Simulation summary

detailed balance with unit sticking on r²SCAN+rVV10//rev-vdW-DF2 run on Al(C2H5)Cl2 on the Al/Ir-terminated (110) surface of IrAl (remark: the same calculation in rev-vdW-DF2 missed its lab check on binding energies) finished: log10 of the desorption rate constant in s⁻¹ (200 °C) = -5.5, log10 of the desorption rate constant in s⁻¹ (300 °C) = -1.5, log10 of the desorption rate constant in s⁻¹ (400 °C) = 1.3
detailed balance with unit sticking on r²SCAN+rVV10//rev-vdW-DF2 run on Si-terminated hexagonal MoSi2(10-11) with adsorbed HCHO (remark: the same calculation in rev-vdW-DF2 missed its lab check on binding energies) finished: log10 of the desorption rate constant in s⁻¹ (200 °C) = -5.2, log10 of the desorption rate constant in s⁻¹ (300 °C) = -1.4, log10 of the desorption rate constant in s⁻¹ (400 °C) = 1.3
detailed balance with unit sticking on r²SCAN+rVV10//rev-vdW-DF2 run on H2 on the Co/Si-terminated (100) surface of CoSi (remark: the same calculation in rev-vdW-DF2 missed its lab check on binding energies; the slab's lower magnetic state isn't used) finished: log10 of the desorption rate constant in s⁻¹ (200 °C) = 6.6, log10 of the desorption rate constant in s⁻¹ (300 °C) = 8.0, log10 of the desorption rate constant in s⁻¹ (400 °C) = 9.0
detailed balance with unit sticking on rev-vdW-DF2 run on CH3C(CH3)NH on Mo(321) (remark: this method missed its lab check on binding energies) finished: log10 of the desorption rate constant in s⁻¹ (200 °C) = -6.9, log10 of the desorption rate constant in s⁻¹ (300 °C) = -2.6, log10 of the desorption rate constant in s⁻¹ (400 °C) = 0.3
detailed balance with unit sticking on rev-vdW-DF2 run on CH3CN on Cu(111) (remark: this method missed its lab check on binding energies) finished: log10 of the desorption rate constant in s⁻¹ (200 °C) = 10.6, log10 of the desorption rate constant in s⁻¹ (300 °C) = 11.3, log10 of the desorption rate constant in s⁻¹ (400 °C) = 11.7
detailed balance with unit sticking on r²SCAN+rVV10//rev-vdW-DF2 run on CH3NCH2 adsorbed on Al-terminated Al3Ta(110) (remark: the same calculation in rev-vdW-DF2 missed its lab check on binding energies) finished: log10 of the desorption rate constant in s⁻¹ (200 °C) = 1.0, log10 of the desorption rate constant in s⁻¹ (300 °C) = 4.0, log10 of the desorption rate constant in s⁻¹ (400 °C) = 6.0
detailed balance with unit sticking on r²SCAN+rVV10//rev-vdW-DF2 run on HCHO adsorbed on Al-terminated theta-CuAl2(001) (remark: the same calculation in rev-vdW-DF2 missed its lab check on binding energies) finished: log10 of the desorption rate constant in s⁻¹ (200 °C) = -11.8, log10 of the desorption rate constant in s⁻¹ (300 °C) = -6.7, log10 of the desorption rate constant in s⁻¹ (400 °C) = -3.2
detailed balance with unit sticking on RPBE//rev-vdW-DF2 run on SiHI3/TiSi(210) adsorption system (Si-terminated surface, crystal axes chosen so that b < c < a) (remark: the same calculation in rev-vdW-DF2 missed its lab check on binding energies; an adsorbate has partly split; some starts fell apart, so it may be short-lived) finished: log10 of the desorption rate constant in s⁻¹ (200 °C) = 12.3, log10 of the desorption rate constant in s⁻¹ (300 °C) = 13.1, log10 of the desorption rate constant in s⁻¹ (400 °C) = 13.6
detailed balance with unit sticking on optB88-vdW//rev-vdW-DF2 run on Al(N(CH3)2)2F adsorbed on a (100)-oriented, aluminum-terminated RuAl substrate (remark: the same calculation in rev-vdW-DF2 missed its lab check on binding energies) finished: log10 of the desorption rate constant in s⁻¹ (200 °C) = -16.0, log10 of the desorption rate constant in s⁻¹ (300 °C) = -9.7, log10 of the desorption rate constant in s⁻¹ (400 °C) = -5.3
detailed balance with unit sticking on optB88-vdW//rev-vdW-DF2 run on Co(CH2CHCH2)(CO)3 on Co(0001) (remark: the same calculation in rev-vdW-DF2 missed its lab check on binding energies) finished: log10 of the desorption rate constant in s⁻¹ (200 °C) = -6.5, log10 of the desorption rate constant in s⁻¹ (300 °C) = -2.1, log10 of the desorption rate constant in s⁻¹ (400 °C) = 1.0
detailed balance with unit sticking on optB88-vdW//rev-vdW-DF2 run on CH2CHCCH adsorbed on Co/Si-terminated CoSi2(110) (remark: the same calculation in rev-vdW-DF2 missed its lab check on binding energies) finished: log10 of the desorption rate constant in s⁻¹ (200 °C) = -9.2, log10 of the desorption rate constant in s⁻¹ (300 °C) = -4.3, log10 of the desorption rate constant in s⁻¹ (400 °C) = -0.8
detailed balance with unit sticking on optB88-vdW//rev-vdW-DF2 run on SiH4 on Ru(10-11) (remark: the same calculation in rev-vdW-DF2 missed its lab check on binding energies; some starts fell apart, so it may be short-lived) finished: log10 of the desorption rate constant in s⁻¹ (200 °C) = -7.7, log10 of the desorption rate constant in s⁻¹ (300 °C) = -3.8, log10 of the desorption rate constant in s⁻¹ (400 °C) = -1.1